Calculated properties

| Compound | Symmetry | Theory | Calculated smallest direct gap [eV] |
|---|---|---|---|
| EuBe3O4 | P-62c, No. 190 | DFT-HSE06 | 2.49 |